DFT results

GGA-PBEsol predicts that LiIrSSe (space group R3m, No. 160) has a lowest optical phonon at the zone centre (negative if imaginary) of -126.4 cm⁻¹.

GGA-PBEsol gives EuCoGe3 (space group I4mm, No. 107) a formation energy of -0.60 eV per atom.

PET-OMAD-S (machine-learned potential) predicts that TaNb3Au2 (space group Amm2, No. 38) has a lowest optical phonon at the zone centre (negative if imaginary) of 67.87 cm⁻¹.

HSEsol predicts that SrMoO4 (space group I41/amd) (on the lattice of BaMoO4) has a calculated band gap of 5.38 eV.

MS-B86bl predicts that InGa3N3As (space group Cm) has a density of states within about 0.2 eV of the Fermi level of 0.059 states/eV per atom.

SevenNet-l3i5 (machine-learned potential) predicts that Zr2Pt3In2 (space group R-3m, No. 166) has a volume of 20.5 Å³ per atom.

r²SCAN gives Fr2MoCuI6 (space group Fm-3m, No. 225) (at a pressure of 1 GPa) (remark: not the ground state) a lowest optical phonon at the zone centre (negative if imaginary) of 15.86 cm⁻¹.

HSE06 gives MgHgGe2As4 (space group I-4, No. 82) a highest zone-centre vibration of the computed cell of 297.2 cm⁻¹.

SevenNet-0+D3(BJ) (machine-learned potential) predicts that TiAs2O6F2 (space group P-3m1) (remark: without LO-TO splitting) has a highest zone-center phonon frequency of 973 cm⁻¹.

optPBE-vdW predicts that Ta6RuCo (space group Pm-3) has a formation energy of -0.16 eV per atom.

HSE06 predicts that CdAsP (space group I212121, No. 24) has a calculated smallest direct gap of 1.757 eV.

GGA-PBEsol predicts that PbCdSSe (space group P3m1, No. 156) has a hole mass (harmonic mean over directions) of 0.690 m_e, a shear modulus (Hill average) of 16.27 GPa, a Young's modulus (Hill average) of 43.95 GPa, an elastic constant C11 of 75.87 GPa and an elastic constant C12 of 34.40 GPa.

GGA-PBEsol predicts that ScHfAg4 (space group P4/mmm) has a density of states within about 0.2 eV of the Fermi level of 0.451 states/eV per atom, a shear modulus (Hill average) of 33.17 GPa, a Young's modulus (Hill average) of 91.16 GPa, an elastic constant C11 of 134.3 GPa, an elastic constant C12 of 129.9 GPa and an elastic constant C13 of 88.38 GPa.

HSE06 predicts that Mg4Hg2Te3S3 (space group P1) has a density of 4.728 g/cm³, a mean distance to the nearest neighbour of 2.555 Å, a lattice constant a of 7.479 Å, a lattice constant b of 7.489 Å, a lattice constant c of 7.494 Å and a mean distance from Te to its 4 nearest neighbours of 2.783 Å.

optB86b-vdW gives Zr2SbS (space group R3m, No. 160) (lattice parameters set to Ti2SbS values) a calculated band gap of 0.00 eV.

GGA-PBEsol gives Mg3SSeTe (space group Imm2, No. 44) a shear modulus (Hill average) of 14.00 GPa, a Young's modulus (Hill average) of 38.11 GPa, a Poisson's ratio (Hill average) of 0.362, a longitudinal speed of sound in a polycrystal of 4.498 km/s and a transverse speed of sound in a polycrystal of 2.094 km/s.